HSE06 predicts that Cu_Hf in monoclinic HfO2 (P21/c) (charge -1, spin 1, about C1 symmetry, nucleus: Cu with 6 O at 1.92 to 2.31 Å, part of the defect and with the most spin) (remark: transition-metal guests' couplings missed their lab check; the ground state is unsure; much of the isotropic part may be the PAW potential's error; the orbital term is left out, and may be large) has a copper-63 hyperfine interaction along the principal axis of weakest coupling of -272 MHz, an intermediate-magnitude principal value of the ⁶³Cu hyperfine tensor of -280 MHz, a principal copper-63 hyperfine component of greatest magnitude of -334 MHz and a core-polarization contribution to the isotropic hyperfine coupling constant of ⁶³Cu of -158 MHz.
HSE06 gives Cu_Si in alpha-quartz SiO2 (charge +1, spin 2, about C2 symmetry, nucleus: Cu with 4 O at 1.74 to 1.99 Å, part of the defect and with the most spin) (remark: transition-metal guests' couplings missed their lab check; a lower, rearranged state exists; much of the isotropic part may be the PAW potential's error; the orbital term is left out, and may be large) a copper-63 hyperfine interaction along the principal axis of weakest coupling of 96.7 MHz, an intermediate-magnitude principal value of the ⁶³Cu hyperfine tensor of -102 MHz, a principal copper-63 hyperfine component of greatest magnitude of -163 MHz and a core-polarization contribution to the isotropic hyperfine coupling constant of ⁶³Cu of -69.9 MHz.
HSE06 gives Cu_i in α-Al2O3 (charge +3, spin 1, about S6 symmetry, nucleus: Cu with 6 O at 1.92 Å, part of the defect and with the most spin) (remark: transition-metal guests' couplings missed their lab check; much of the isotropic part may be the PAW potential's error; the orbital term is left out, and may be large) a copper-63 hyperfine interaction along the principal axis of weakest coupling of -287 MHz, an intermediate-magnitude principal value of the ⁶³Cu hyperfine tensor of -287 MHz, a principal copper-63 hyperfine component of greatest magnitude of -312 MHz and a core-polarization contribution to the isotropic hyperfine coupling constant of ⁶³Cu of -146 MHz.
HSE06 predicts that Cu_Ti in rutile (TiO2) (charge -2, spin 1/2, about C2h symmetry, nucleus: Cu with 6 O at 1.97 to 2.10 Å, part of the defect and with the most spin) (remark: transition-metal guests' couplings missed their lab check; much of the isotropic part may be the PAW potential's error; the orbital term is left out, and may be large) has a copper-63 hyperfine interaction along the principal axis of weakest coupling of -374 MHz, an intermediate-magnitude principal value of the ⁶³Cu hyperfine tensor of 377 MHz, a principal copper-63 hyperfine component of greatest magnitude of -626 MHz and a core-polarization contribution to the isotropic hyperfine coupling constant of ⁶³Cu of -241 MHz.
HSE06 gives Cu_Zr in baddeleyite (ZrO2) (charge 0, spin 1/2, about C1 symmetry, nucleus: Cu with 4 O at 1.81 to 1.89 Å, part of the defect, 3.07 Å from the atom with the most spin) (remark: transition-metal guests' couplings missed their lab check) a copper-63 hyperfine interaction along the principal axis of weakest coupling of -0.69 MHz, an intermediate-magnitude principal value of the ⁶³Cu hyperfine tensor of -7.71 MHz, a principal copper-63 hyperfine component of greatest magnitude of -8.02 MHz and a core-polarization contribution to the isotropic hyperfine coupling constant of ⁶³Cu of 0.31 MHz.
HSE06 predicts that the (N_O–Cu_Zn) defect complex in wurtzite ZnO (P63mc) (charge +2, spin 1, about Cs symmetry, nucleus: Cu with 2 O at 1.85 Å and 1 N at 1.87 Å, part of the defect, 1.87 Å from the atom with the most spin) (remark: transition-metal guests' couplings missed their lab check; much of the isotropic part may be the PAW potential's error; the orbital term is left out, and may be large) has a copper-63 hyperfine interaction along the principal axis of weakest coupling of -97.9 MHz, an intermediate-magnitude principal value of the ⁶³Cu hyperfine tensor of -173 MHz, a principal copper-63 hyperfine component of greatest magnitude of -471 MHz and a core-polarization contribution to the isotropic hyperfine coupling constant of ⁶³Cu of -77.7 MHz.
HSE06 predicts that Cu_Ga in beta-Ga2O3 (C2/m) (charge 0, spin 1, on the Ga site with 6 O at a mean 2.00 Å, about Cs symmetry, nucleus: Cu with 6 O at 1.94 to 2.05 Å, part of the defect and with the most spin) (remark: transition-metal guests' couplings missed their lab check; much of the isotropic part may be the PAW potential's error; the orbital term is left out, and may be large) has a copper-63 hyperfine interaction along the principal axis of weakest coupling of -278 MHz, an intermediate-magnitude principal value of the ⁶³Cu hyperfine tensor of -280 MHz, a principal copper-63 hyperfine component of greatest magnitude of -323 MHz and a core-polarization contribution to the isotropic hyperfine coupling constant of ⁶³Cu of -168 MHz.